With scalar-relativistic ωB97M-V, we obtain for a two-atom system of uncharged Hf and Pb in free space (lowest potential curve found, separated-atom asymptote set to zero) (remark: not checked against measurements) an interaction energy (1 Å apart) of 337.3 eV and an interaction energy (1.1 Å apart) of 216.8 eV. With scalar-relativistic r2SCAN, we obtain for a two-atom system of uncharged Co and La in free space (lowest potential curve found, separated-atom asymptote set to zero) (remark: not checked against measurements) an interaction energy (0.3 Å apart) of 9205.2 eV, an interaction energy (0.35 Å apart) of 6168.7 eV, an interaction energy (0.4 Å apart) of 4316.4 eV, an interaction energy (0.45 Å apart) of 3038.6 eV, an interaction energy (0.5 Å apart) of 2160.7 eV and an interaction energy (0.6 Å apart) of 1171.1 eV. Calculations on a two-atom system of uncharged K and Hf in free space (lowest potential curve found, separated-atom asymptote set to zero) with scalar-relativistic ωB97M-V (remark: not checked against measurements) yield an interaction energy (0.7 Å apart) of 586.5 eV, an interaction energy (0.8 Å apart) of 357.8 eV and an interaction energy (0.9 Å apart) of 223.6 eV. Calculations on a two-atom system of uncharged Cr and Rh in free space (lowest potential curve found, separated-atom asymptote set to zero) with scalar-relativistic Hartree-Fock (remark: not checked against measurements) yield an interaction energy (2 Å apart) of 2.348 eV. Calculations on a two-atom system of uncharged F and Si in free space (lowest potential curve found, separated-atom asymptote set to zero) with scalar-relativistic PBE0 (remark: not checked against measurements) yield an interaction energy (1.4 Å apart) of -5.034 eV. Calculations on an isolated pair of neutral Si and Cu atoms (lowest electronic state found, relative to the separate atoms) with scalar-relativistic ωB97M-V (remark: not checked against measurements) yield an interaction energy (1.1 Å apart) of 33.70 eV, an interaction energy (1.2 Å apart) of 21.10 eV, an interaction energy (1.3 Å apart) of 13.09 eV, an interaction energy (1.4 Å apart) of 7.828 eV, an interaction energy (1.5 Å apart) of 4.120 eV and an interaction energy (1.6 Å apart) of 1.632 eV. Calculations on a two-atom system of uncharged Cl and Tc in free space (lowest potential curve found, separated-atom asymptote set to zero) with scalar-relativistic r2SCAN (remark: not checked against measurements; r2SCAN's free Tc atom has a configuration that isn't the lowest in CCSD(T)) yield an interaction energy (1.5 Å apart) of 9.120 eV, an interaction energy (1.6 Å apart) of 4.183 eV, an interaction energy (1.8 Å apart) of -1.185 eV and an interaction energy (2 Å apart) of -3.226 eV. Calculations on an isolated pair of neutral Zr and Ag atoms (lowest electronic state found, relative to the separate atoms) with scalar-relativistic LDA (remark: not checked against measurements) yield an interaction energy (0.7 Å apart) of 922.4 eV, an interaction energy (0.8 Å apart) of 545.6 eV, an interaction energy (0.9 Å apart) of 325.0 eV, an interaction energy (1 Å apart) of 198.6 eV, an interaction energy (1.1 Å apart) of 124.3 eV and an interaction energy (1.2 Å apart) of 78.92 eV.